low-density non-crystalline InGaZnO4 (mass density 4.75 g/cm³), O atom (bonded to 4 In; 2.57 Å from the defect) at an O vacancy holding two H (charge +2; as one H on metal and a hydroxyl; the missing O was bonded to 2 In and 1 Ga; nearest metals Ga at 1.7 Å, In at 2.0 Å, In at 2.3 Å, In at 3.6 Å and Zn at 4.6 Å) / r2SCAN (remark: not checked against measurements; a learned potential made the glass; without the cell's charged background, about 0.2 eV higher per unit of positive charge; with the core hole its sign may differ) / initial-state O 1s binding energy relative to the average for oxygen in the defect-free film: 0.51 eV / initial-state contribution to the O 1s binding energy shift, referenced to the same atom with no defect present: 0.32 eV